crystal; method; remark; result
AgCd2GaS4(100) [Pmn21] covered by Pd(111) [Fm-3m]; r²SCAN+rVV10; this method failed a lab check: work of separation; ideal work of separation (W_sep) 1.55 J/m²
GaS/PtTeSe vdW heterojunction; r²SCAN+rVV10 with HSE06 band edges; -; conduction-band offset (top layer minus the bottom layer) 0.956 eV